## RbNaMg2F6 (P4/mmm)
GGA-PBEsol results
remark: doubtful: it includes the strain energy of another functional's geometry
mixing enthalpy with respect to Pm-3m RbMgF3 and Pm-3m NaMgF3: 4.158 meV per atom